With HSE06, we obtain for the oxygen–vacancy complex (O_N–V_B) in hexagonal BN (q = -1, S = 1/2, near-C_2v symmetry, at the experimental lattice constants) a spin population summed over all B atoms of 0.01 electrons, a spin population summed over all N atoms of 0.99 electrons and a spin population summed over all O atoms of 0.00 electrons.